DFT results

- AlCr₃C₂ in P6₃/mmc, No. 194: DFT (r2SCAN) log-log slope of magnetic moment versus volume 1.58, B 152 GPa
- Mn₃FeSn₂P₆O₂₄ in P1, No. 1: r²SCAN+U average volume of manganese atoms by Bader partitioning 9.5 Å3, average volume of iron atoms by Bader partitioning 7.7 Å3, average volume of tin atoms by Bader partitioning 11.0 Å3, average volume of phosphorus atoms by Bader partitioning 2.9 Å3, average volume of oxygen atoms by Bader partitioning 15.2 Å3